Calculated properties

## reaction HCOOH* → CHOH* + O* on Ru(10-15) precovered with 2.2 TMM per nm², 1.35 nm² cell, tmm: trimethylenemethane
harmonic transition-state theory on r²SCAN+rVV10//rev-vdW-DF2 results
remark: the same calculation in rev-vdW-DF2 missed its lab check on clean surfaces' barriers; the layer rearranges into a lower form than its reference; an adsorbed state may be short-lived; the layer has a lower arrangement that the search missed; counts from the reactant's rearranged layer; the search may have missed a lower arrangement of the layer
log10 of the forward rate constant in s⁻¹ (200 °C): 3.5
log10 of the forward rate constant in s⁻¹ (300 °C): 5.1
log10 of the forward rate constant in s⁻¹ (400 °C): 6.2

## reaction SiH4* + F* → SiH3* + HF* on Ru/Si-terminated CsCl-type RuSi(110) precovered with 12.3 F per nm², 0.97 nm² surface supercell
harmonic transition-state theory on optB88-vdW//rev-vdW-DF2 results
remark: the same calculation in rev-vdW-DF2 missed its lab check on clean surfaces' barriers; the surface itself rearranges; the layer rearranges into a lower form than its reference; an adsorbed state may be short-lived; only a state on top of the layer, and a chemisorbed one may have been missed; it may split as it lands; the layer has a lower arrangement that the search missed; may include a further rebuilding of the surface
log10 of the forward rate constant in s⁻¹ (200 °C, per site at unit coverages): -7.7
log10 of the forward rate constant in s⁻¹ (300 °C, per site at unit coverages): -4.5
log10 of the forward rate constant in s⁻¹ (400 °C, per site at unit coverages): -2.2

## the reaction NiCp(NO)* + H* → Ni(NO)* + CpH* on Ni-terminated δ-Ni2Si(100) (axes b < a < c)
harmonic transition-state theory on r²SCAN+rVV10//rev-vdW-DF2 results
remark: the same calculation in rev-vdW-DF2 missed its lab check on barriers; an adsorbate's ring lies on the surface, and has nearly left its metal; the saddle is only one stage's, and another may be higher; DFT didn't follow the whole path
log10 of the forward rate constant in s⁻¹ (200 °C, per site at unit coverages): 6.6
log10 of the forward rate constant in s⁻¹ (300 °C, per site at unit coverages): 7.6
log10 of the forward rate constant in s⁻¹ (400 °C, per site at unit coverages): 8.4

## reaction Mo((CH3)3CN)(N(CH3)2)* → Mo((CH3)3CN)* + N(CH3)2* on Mo/Si-terminated tetragonal MoSi2(110)
harmonic transition-state theory on rev-vdW-DF2 results
remark: this method missed its lab check on barriers
log10 of the forward rate constant in s⁻¹ (200 °C): -2.8
log10 of the forward rate constant in s⁻¹ (300 °C): -0.1
log10 of the forward rate constant in s⁻¹ (400 °C): 1.8
log10 of the backward rate constant in s⁻¹ (300 °C, per site at unit coverages): 8.6

## H atom transfer from adsorbed CH3CH2CH2 to the Al-terminated Ni2Al3(10-11) surface, leaving CH3CHCH2*
harmonic transition-state theory on r²SCAN+rVV10//rev-vdW-DF2 results
remark: the same calculation in rev-vdW-DF2 missed its lab check on barriers
log10 of the forward rate constant in s⁻¹ (200 °C): 2.2
log10 of the forward rate constant in s⁻¹ (300 °C): 4.1
log10 of the forward rate constant in s⁻¹ (400 °C): 5.4
log10 of the backward rate constant in s⁻¹ (300 °C, per site at unit coverages): 2.0

## RuCl4(ads) → RuCl3(ads) + Cl(ads) on RuAl(110) with mixed Al/Ru termination
harmonic transition-state theory on r²SCAN+rVV10//rev-vdW-DF2 results
remark: the same calculation in rev-vdW-DF2 missed its lab check on barriers; may be bound too weakly, as this method favours another spin; it probably has a faster way to split; the slab's lower magnetic state isn't used
log10 of the forward rate constant in s⁻¹ (200 °C): 8.0
log10 of the forward rate constant in s⁻¹ (300 °C): 8.9
log10 of the forward rate constant in s⁻¹ (400 °C): 9.5
log10 of the backward rate constant in s⁻¹ (300 °C, per site at unit coverages): 10.8
log10 of the reaction probability per collision from the gas (300 °C): 0.0

## the reaction NH2* + O* → NH* + OH* on Al-terminated D023-ZrAl3(110)
harmonic transition-state theory on rev-vdW-DF2 results
remark: this method missed its lab check on barriers
log10 of the forward rate constant in s⁻¹ (200 °C, per site at unit coverages): 0.4
log10 of the forward rate constant in s⁻¹ (300 °C, per site at unit coverages): 2.6
log10 of the forward rate constant in s⁻¹ (400 °C, per site at unit coverages): 4.1
log10 of the backward rate constant in s⁻¹ (300 °C, per site at unit coverages): 7.7

## the reaction Mo((CH3)3CN)2Cl2* → Mo((CH3)3CN)Cl2* + (CH3)3CN* on Mo(110) precovered with 11.4 O per nm², 1.75 nm² cell
harmonic transition-state theory on RPBE//rev-vdW-DF2 results
remark: the layer rearranges into a higher form than its reference, and a lower one may exist; it may split as it lands; the layer has a lower arrangement that the search missed; may be too fast, as any rise to the separated fragments isn't counted; the reactant is unbound in this method, so this means little
log10 of the forward rate constant in s⁻¹ (200 °C): 5.1
log10 of the forward rate constant in s⁻¹ (300 °C): 6.5
log10 of the forward rate constant in s⁻¹ (400 °C): 7.6

## splitting of surface-bound SiH3CH3 into adsorbed SiH2CH3 and one hydrogen adatom on the silicon-terminated (112) face of tetragonal WSi2 precovered with 16.9 fluorine atoms per square nanometer, 1.24 nm² surface supercell
harmonic transition-state theory on rev-vdW-DF2 results
remark: this method missed its lab check on clean surfaces' barriers; the surface itself rearranges; the layer rearranges into a lower form than its reference; the layer has a lower arrangement that the search missed; counts from the reactant's rearranged layer; the top may be too high, as its layer is in a higher form than the reactant's; may include a further rebuilding of the surface
log10 of the forward rate constant in s⁻¹ (200 °C): -8.1
log10 of the forward rate constant in s⁻¹ (300 °C): -4.7
log10 of the forward rate constant in s⁻¹ (400 °C): -2.4

## the reaction iPr-amd* + H2O2* → HiPr-amd* + OOH* on Co(0001), HiPr-amd: N,N'-diisopropylacetamidine, iPr-amd: N,N'-diisopropylacetamidinate
harmonic transition-state theory on rev-vdW-DF2 results
remark: this method missed its lab check on barriers; the path may rise further; only an estimate, as no saddle converged; a reactant or product has no intact minimum; further bonds break past the saddle
log10 of the forward rate constant in s⁻¹ (200 °C, per site at unit coverages): 8.5
log10 of the forward rate constant in s⁻¹ (300 °C, per site at unit coverages): 8.8
log10 of the forward rate constant in s⁻¹ (400 °C, per site at unit coverages): 9.1

## Rh(cycloocta-1,5-diene)(C5H5)_ads → Rh(cyclo[CH2CH2CHCHCH2CHCHCH])(C5H5)_ads + H_ads on the (100) facet of rhodium, cod: 1,5-cyclooctadiene
harmonic transition-state theory on RPBE//rev-vdW-DF2 results
log10 of the forward rate constant in s⁻¹ (200 °C): 2.3
log10 of the forward rate constant in s⁻¹ (300 °C): 4.2
log10 of the forward rate constant in s⁻¹ (400 °C): 5.5
log10 of the reaction probability per collision from the gas (300 °C): -11.0

## reaction Al(N(CH3)2)(dmap)* → Al(N(CH3)2)* + dmap* on Al-terminated NiAl(100), dmap: 1-dimethylamino-2-propoxide
harmonic transition-state theory on RPBE//rev-vdW-DF2 results
remark: only an estimate, as no saddle converged
log10 of the forward rate constant in s⁻¹ (200 °C): 5.5
log10 of the forward rate constant in s⁻¹ (300 °C): 7.0
log10 of the forward rate constant in s⁻¹ (400 °C): 8.0
log10 of the backward rate constant in s⁻¹ (300 °C, per site at unit coverages): 6.6